With r²SCAN, we obtain for a Mg3RhPd2(100) slab in P4/mmm, No. 123 (terminated by 3 Mg, with RhPd2 beneath) a WF of 2.98 eV.
With r²SCAN, we obtain for the (001) surface of Y2IrGe2 in C2/m (ending in YGe over YIr) a WF of 3.46 eV.
With r²SCAN, we obtain for a Sr2Pt2Ge(111) slab in Fdd2, No. 43 (terminated by half a layer of SrPt, with Sr beneath) a WF of 2.56 eV.
With r²SCAN, we obtain for a Th2AlH4(101) slab in I4/mcm, No. 140 (terminated by half a layer of H, with Th beneath) a WF of 3.00 eV.
With r²SCAN, we obtain for the (10-1) surface of HfZr5N6 in C2/m (ending in HfZr5N6 over HfZr5N6) a WF of 2.15 eV.
With r²SCAN, we obtain for a SrPtIn6(001) slab in P4/mmm, No. 123 (Sr-terminated, with In beneath) a WF of 2.61 eV.
With r²SCAN, we obtain for a CaCuAs(0001) slab in P6_3/mmc, No. 194 (terminated by half a layer of Ca, with CuAs beneath) (remark: The ionisation energy lies outside the usual range, so it may be wrong) a WF of 1.82 eV.
With r²SCAN, we obtain for the (001) surface of NbRhSi in Pnma (ending in Nb over Si) a WF of 4.03 eV.
With r²SCAN, we obtain for a Zr3NiIr2GaAl2(010) slab in Amm2, No. 38 (terminated by half a layer of Al, with Ir beneath) a WF of 4.27 eV.
Calculations on a SrRu3O12(01-12) slab in R3c, No. 161 (O-terminated, with RuO beneath) with r²SCAN yield a WF of 5.95 eV.
With r²SCAN+rVV10, we obtain for the (100) surface of Ba12Ga3O4 in Im-3 (ending in Ga (out of Ba4Ga3) over 2 Ba) a WF of 2.96 eV.
With r²SCAN, we obtain for a Co13Ga3(011) slab in Amm2, No. 38 (Co2Ga2-terminated, with 4 Co beneath) a WF of 4.35 eV.
With r²SCAN, we obtain for a HfRh3B(110) slab in Pm-3m, No. 221 (HfRhB-terminated, with 2 Rh beneath) a WF of 4.15 eV.
With r²SCAN, we obtain for an Y3InO(111) slab in Pm-3m, No. 221 (terminated by half a layer of O, with Y3In beneath) a WF of 3.72 eV.
With r²SCAN, we obtain for the (110) surface of Ba3Pt2O7 in Cc (ending in 4 O over Pt) a WF of 4.83 eV.
With r²SCAN, we obtain for an Y3Mg2Ir2PdZn(011) slab in Amm2, No. 38 (YMgPd-terminated, with Zn beneath) a WF of 3.35 eV.
Calculations on an YCu2Ge2(101) slab in I4/mmm, No. 139 (terminated by half a layer of Y, with Cu beneath) with r²SCAN yield a WF of 3.25 eV.
With r²SCAN, we obtain for a PrNi4Cd(311) slab in F-43m, No. 216 (Ni-terminated, with Pr beneath) a WF of 3.47 eV.
With r²SCAN, we obtain for the (0001) surface of SiB6 in R-3m (ending in 3 B over 3 B) a WF of 5.08 eV.
With r²SCAN, we obtain for an Y4ZrN5(100) slab in I4/m, No. 87 (terminated by half a layer of YN, with ZrN beneath) a WF of 1.82 eV.
Calculations on a MgPdO3(10-14) slab in R3c, No. 161 (terminated by half a layer of O, with O and Mg beneath) with r²SCAN yield a WF of 6.42 eV.
With r²SCAN+rVV10, we obtain for a SrBi3(110) slab in Pm-3m, No. 221 (terminated by half a layer of SrBi, with 2 Bi beneath) a WF of 3.32 eV.
With r²SCAN, we obtain for the (010) surface of ScCr6Ge6 in Amm2 (ending in ScCr2Ge2 over 2 Ge) a WF of 4.10 eV.
With r²SCAN, we obtain for a HfAl4C4(0001) slab in P-3m1, No. 164 (Al-terminated, with C, Al and C beneath) a WF of 4.01 eV.